PBEsol predicts that In3Al3As4P2 (space group Cm) (at 1 GPa) has a mean electron effective mass of 0.10 electron masses.

SevenNet-0 (machine-learned potential) gives InCo2Nb2 (space group P4/mbm, no. 127) (+3% uniaxial strain along [100]) a volume of 15.6 Å³ per atom.